Calculated properties

Crystal & Case & Theory & Remark & Solute segregation energy, referenced to a substitutional site in bulk Ru (negative values favour segregation) [eV] \\
\hline
Zn impurity at the (11-24) symmetric tilt boundary with [1-100] tilt axis in hexagonal close-packed Ru & substituting for Ru 2.6 Å from the boundary plane, one solute atom per 0.65 nm² & DFT-r2SCAN & this method missed its lab check & 0.00 \\